Formula & Symmetry & Functional & Shear modulus G [GPa] & E-modulus [GPa] \\
\hline
OsMoSi & Pnma, no. 62 & r2SCAN & 121 & 314 \\
Mn6Mo2Si2B3 & Pmmn, no. 59 & r2SCAN & 114 & 278 \\
Be5Zn2Hg3Te10 & C222, no. 21 & r2SCAN & 27 & 70 \\
NbZr2Y2CsN6 & P-3m1, no. 164 & r2SCAN+rVV10 & 95 & 239 \\
Th4Al3 & I-43d & r2SCAN+rVV10 & 25 & 66 \\
Cu4CeBa2O8 & Cmmm, no. 65 & r2SCAN & 52 & 136 \\
Ni2CoGeAs & Pnma, no. 62 & r2SCAN & 57 & 154 \\
Ta8SbSe & Pmma, no. 51 & r2SCAN & 37 & 93 \\
NiSnSi2O6 & C2/c & r2SCAN+U & 56 & 146 \\
Li2SO4 & Fd-3m, no. 227 & r2SCAN & 45 & 114 \\
CrAlCaO4 & Pnma, no. 62 & r2SCAN & 126 & 313 \\
Al2GeO5 & Pnma & r2SCAN & 83 & 213 \\
BeNi2Co3Ge3 & P63/mmc, no. 194 & r2SCAN & 64 & 171 \\
perovskite YGaO3 & Pnma & r2SCAN+rVV10 & 96 & 250 \\
TiPbTeO6 & P312, no. 149 & r2SCAN & 45 & 117 \\
Sn2Cu2Ir3Hf3Sc2Sb3 & P3m1, no. 156 & r2SCAN & 68 & 173 \\
ThGa6Te8 & P-3m1, no. 164 & r2SCAN+D4 & 14 & 34 \\
Mn3Li5N3 & P-62m, no. 189 & r2SCAN & 62 & 145 \\
MoTi2Te2S4 & P63/mmc, no. 194 & r2SCAN+rVV10 & 28 & 68 \\
Au5PtPd14Nb7 & Cm, no. 8 & r2SCAN & 56 & 154 \\
NaLaTi2Bi2O2 & P4/nmm & r2SCAN+rVV10 & 38 & 95 \\
Ge3Nb14N12 & P-6m2, no. 187 & PBEsol & 143 & 367 \\
Cu2Ti3Li & P4/nmm, no. 129 & r2SCAN+rVV10 & 37 & 93 \\
Au4Cd2In & I4/mmm & r2SCAN & 12 & 35 \\
Ca4PBr5 & P21/m, no. 11 & r2SCAN+rVV10 & 14 & 35 \\
HgCu2SiSe2S2 & C2, no. 5 & r2SCAN+rVV10 & 27 & 73 \\
Zr3Sc5N8 & R-3m, no. 166 & r2SCAN & 175 & 420 \\
Ti11Ge4N18 & C2/m, no. 12 & r2SCAN & 85 & 204 \\
AsO & P3m1 & r2SCAN+rVV10 & 3 & 8 \\
La3Te3S & R3c & r2SCAN+rVV10 & 25 & 64 \\
Mg3W2O10 & C2/c, no. 15 & r2SCAN+U & 47 & 124 \\
Ca3GeSe3S & R3m, no. 160 & r2SCAN+rVV10 & 39 & 97 \\